Calculated properties

crystal  symmetry  system  method  remark  phonon frequency (below which 50% of the heat is carried) [THz]  phonon mean free path (below which 50% of the heat is carried) [nm]
C  Fd-3m  S on C's site, charge +1, 1 unpaired electron, no free-carrier scattering, 1e20 defects/cm³, 300 K, relaxation-time approximation  HSE06 (partly with r2SCAN force constants) + T-matrix and Boltzmann transport  the same calculation in r2SCAN missed its lab check on dopants that give free carriers; leaves out scattering by the defect's spin or reorientation; from a small supercell, whose images affect the defect strongly; the force constants are rough  5.3  2000
ZnInGaO4  R3m, rhombohedral  Ta substitutional on In, ordered model, charge +2, no free-carrier scattering, 1e20 defects/cm³, 300 K, relaxation-time approximation  HSE06 (partly with r2SCAN force constants) + T-matrix and Boltzmann transport  the same calculation in r2SCAN missed its lab check on dopants that give free carriers; the defect's scattering is probably a little low; the real, disordered material conducts heat much less well  1.4  230
zinc-blende BAs  -  O substitutional on As, charge +1, O relaxed off the site, no free-carrier scattering, 1e20 defects/cm³, 300 K, relaxation-time approximation  PBEsol (partly with r2SCAN force constants) + T-matrix and Boltzmann transport  the same calculation in r2SCAN missed its lab check on dopants that give free carriers; from a small supercell, whose images affect the defect strongly  1.6  860
zinc-blende GeSi  F-43m  Hf on Si's site, ordered model, neutral, 1e20 defects/cm³, 300 K, relaxation-time approximation  r2SCAN + T-matrix and Boltzmann transport  this method missed its lab check; the real, disordered material conducts heat much less well  1.4  140
alpha-Al2O3  R-3c  interstitial Na, charge +1, no free-carrier scattering, 1e20 defects/cm³, 300 K, relaxation-time approximation  HSE06 (partly with r2SCAN force constants) + T-matrix and Boltzmann transport  the same calculation in r2SCAN missed its lab check on dopants that give free carriers; the defect's scattering is probably a little low  4.4  63
c-BP  -  Mo substitutional on B, charge -1, no free-carrier scattering, 1e20 defects/cm³, 300 K, relaxation-time approximation  PBEsol (partly with r2SCAN force constants) + T-matrix and Boltzmann transport  the same calculation in r2SCAN missed its lab check on dopants that give free carriers; from a small supercell, whose images affect the defect strongly  5.0  150
hexagonal GaN  -  Nb substitutional on Ga, charge +2, no free-carrier scattering, 1e20 defects/cm³, 300 K, relaxation-time approximation  r2SCAN + T-matrix and Boltzmann transport  this method missed its lab check on dopants that give free carriers; the defect's scattering is probably a little low  2.5  640
zinc-blende SiC  -  Cu substitutional on C, charge +3, Cu relaxed off the site, like an interstitial beside a vacancy, no free-carrier scattering, 1e20 defects/cm³, 300 K, relaxation-time approximation  HSE06 (partly with r2SCAN force constants) + T-matrix and Boltzmann transport  the same calculation in r2SCAN missed its lab check on dopants that give free carriers; the defect's scattering is probably a little low; may not be converged in the phonon mesh; from a small supercell, whose images affect the defect strongly  1.9  3700